* praseodymium gallate (Pm-3m): r2SCAN calculated bandgap 0.00 eV
* K2CuAuC4 (P4/mmm), on the lattice of Rb2CuAuC4: DSH calculated bandgap 4.30 eV
* RePt3 (P63/mmc): HSE06 calculated bandgap 0.00 eV
* Ga5Al3N4P4 (R3m): SCAN+rVV10 calculated bandgap 0.00 eV
* thoreaulite (SnTa2O6): r2SCAN calculated bandgap 2.40 eV
* VAu3 (Pm-3m), on the lattice of VRh3: r2SCAN calculated bandgap 0.00 eV
* Ti2TaMoC3 (P-1), +1% biaxial strain in the (010) plane, other dimensions held: HSE06 calculated bandgap 0.00 eV
* BaLaAlO4 (I4mm): ωB97X calculated bandgap 9.26 eV
* cassiterite (stannic oxide): GW (G0W0 from PBEsol) calculated bandgap 2.43 eV [measured: band gap = 3.6 eV (bulk)]
* carbon disulphide (P42/mnm): HSE06+D3 calculated bandgap 4.06 eV
* Y4PtAl3 (Pmm2), -4.5% biaxial strain in the (010) plane, other dimensions held: TPSS calculated bandgap 0.00 eV
* Zr2WTi2C5 (R-3m), at 16 GPa: HSE06 calculated bandgap 0.00 eV
* Ru2CoNiAl4 (P4/mmm): r2SCAN calculated bandgap 0.00 eV
* Cu6SnMoS8 (F-43m), at 2 GPa: HSE06 calculated bandgap 1.73 eV
* carbon dioxide (Cmce), at 0.5 GPa: PBE0 calculated bandgap 9.27 eV
* Ta2NbMoSe8 (Pmm2): r²SCAN+rVV10 calculated bandgap 0.00 eV
* Ti2RuNi2Si5 (I4mm), I4mm order with 56% unlike pairs: HSEsol calculated bandgap 0.00 eV
* MnPt4Zn3 (Pmmm): PBEsol+DMFT calculated bandgap 0.00 eV
* chalcopyrite cadmium tin phosphide (I-42d): HSE06 calculated bandgap 1.21 eV [measured: band gap = 1.14 eV]
* Zn2AlBiO6 (R3): HSE06 calculated bandgap 2.12 eV
* Sn2Pb6Se6TeS (Imm2): HSE06 calculated bandgap 0.28 eV
* Pt2Pb3 (P-3m1): PBEsol calculated bandgap 0.00 eV
* Ag3LaGa2O6 (C2/m), +1% uniaxial strain along [100]: PBEsol calculated bandgap 1.04 eV
* MgAg2Sn (P4/mmm): r2SCAN calculated bandgap 0.00 eV